First-principles data

Within B3LYP-D4/C-PCM, transition state 1 of aqueous Si-Ge bond cleavage in Si(GeH3)3-GeH3, modelling SiGe, by OH⁻ as the attacking anion with N(CH3)4⁺ as the cation (3 further explicit waters, etchant at 1 mol/L, its parts already together, associative path; at this point: Si-O forms) is found to have a Si-Ge bond distance (bond to the leaving group) of 2.470 Å, an imaginary frequency magnitude of 124 cm⁻¹, a r(Si–O, forming) of 2.311 Å and an entering group–reaction centre–leaving group angle of 179 deg.

Within B3LYP-D4/C-PCM, the first intermediate in the aqueous oxidation of the Si-Ge bond of Si(OH)3-Ge(SiH3)3 (a cluster model of SiGe) by HO2⁻ (3 further explicit waters, etchant at 1 mol/L, multistep oxidation; at this point: adduct) is found to have a Si-Ge bond distance (bond to the leaving group) of 2.431 Å.

Within B3LYP-D4/C-PCM, the second transition state of Si-Ge bond rupture in the wet etching of SiGe by aqueous NH2O⁻ (cluster model Si(GeH3)2(OH)-GeH3) (3 further explicit waters, etchant at 1 mol/L, associative path; at this point: Si-Ge breaks) (remark: the vibrations don't confirm a saddle) is found to have a Si-Ge bond distance (bond to the leaving group) of 3.166 Å and an imaginary frequency magnitude of 26 cm⁻¹.

the first transition state in the aqueous oxidation of the Si-Ge bond of SiH2(OH)-GeH3 (a cluster model of SiGe) by peracetic acid with HF (3 further explicit waters, etchant at 1 mol/L, its parts already together, multistep oxidation; at this point: Si-F forms and 5 H transfers) was studied in B3LYP-D4/C-PCM, where its Si-Ge bond distance (bond to the leaving group) equals 2.404 Å, its imaginary frequency magnitude equals 686 cm⁻¹, its r(Si–F, forming) equals 1.843 Å and its entering group–reaction centre–leaving group angle equals 90 deg.

Within B3LYP-D4/C-PCM, the second intermediate in the aqueous cleavage of the Si-Ge bond of SiH2-Ge on an edge of a ten-atom cage cut from silicon and capped with H, as on a (100) face, with Si elsewhere (a cluster model of SiGe) by HF (3 further explicit waters, etchant at 1 mol/L, associative path; at this point: with the bond broken and a new group on the center) is found to have a Si-Ge bond distance (bond to the leaving group) of 3.563 Å, a Si-F bond length (entering group) of 1.665 Å and a bond angle between the newly attached and departing groups of 164 deg.

Within B3LYP-D4/C-PCM, the second intermediate (Int2) in aqueous HF/H3O⁺ cleavage of the Si-Ge bond in the Si(OH)3-GeH3 SiGe cluster model (3 further explicit waters, etchant at 1 mol/L, its parts already together, associative path; at this point: with the bond broken and a new group on the center) is found to have a Si-Ge bond distance (bond to the leaving group) of 4.132 Å, a Si-F bond length (entering group) of 1.605 Å and a bond angle between the newly attached and departing groups of 150 deg.

Within B3LYP-D4/C-PCM, the intermediate in the aqueous cleavage of the Si-Ge bond of SiH3-GeH3 (a cluster model of SiGe) by water (helped by NH3) (3 further explicit waters, etchant at 1 mol/L, direct path with no adduct; at this point: with the bond broken and a new group on the center) is found to have a Si-Ge bond distance (bond to the leaving group) of 4.380 Å, a Si-O bond length (entering group) of 1.664 Å and a bond angle between the newly attached and departing groups of 39 deg.

TS3, Si-Ge scission of Si(OH)3-GeH3 (SiGe cluster) by HF2⁻ + NH4⁺, aqueous (3 further explicit waters, etchant at 1 mol/L, its parts already together, associative path; at this point: 2 H transfers) was studied in B3LYP-D4/C-PCM, where its Si-Ge bond distance (bond to the leaving group) equals 4.156 Å and its imaginary frequency magnitude equals 1244 cm⁻¹.